Crystal & Symmetry & Functional & Remark & Result \\
\hline
IrMo₂Rh & P4/mmm & r2SCAN meta-GGA & - & electronic DOS in a window of about ±0.4 eV centered on the Fermi energy 0.570 states/eV per atom; highest zone-center phonon frequency of the computed cell 221.0 cm^-1; E_mix (ref. MoIr and MoRh, both P4/mmm) -6.329 meV per atom \\
MoN₆W₅ & P6̄2m & BEEF-vdW & - & electronic DOS in a window of about ±0.4 eV centered on the Fermi energy 0.574 states/eV per atom \\
CrGa₄ & Im3̄m & r2SCAN meta-GGA & doubtful & electronic DOS in a window of about ±0.4 eV centered on the Fermi energy 0.173 states/eV per atom \\
BaCu₃O₆Sr₂ & C2/m & r2SCAN meta-GGA & - & electronic DOS in a window of about ±0.4 eV centered on the Fermi energy 0.190 states/eV per atom; highest zone-center phonon frequency of the computed cell 485.1 cm^-1; E_mix (ref. SrCuO₂ and BaCuO₂, both P4/mmm) 14.73 meV per atom \\